Computed values

Q: What does HISS give for cubic Cu₇V [Fm3̄m]?
A: The net magnetic moment is 0.36 μB per atom.

Task: estimate the TPSS result for monoclinic MnTiO₄ [P2₁/c] (+2% (001) biaxial strain).
Answer: net magnetic moment 0.00 μB per atom